First-principles data

Q: What does PET-OMAD-S (machine-learned potential) give for V(W)^0 in ZrW2 [Fd-3m] (supercell size: 24 atoms, chemical potential limit: W-rich)?
A: The formation energy E_f is 3.61 eV.